Calculations on monoclinic CuSn2Sb3 (110) [Cc] with the study of adsorption in HSE06+D4 (starting from r2SCAN's structures) yield an adsorption energy of N by HSE06+D4 of 1.25 eV.
With the study of adsorption in HSE06+D4 (starting from r2SCAN's structures), we obtain for hexagonal Hf3Ti2Al3 (10-10) [P63/mcm] an adsorption energy of N by HSE06+D4 of -3.51 eV.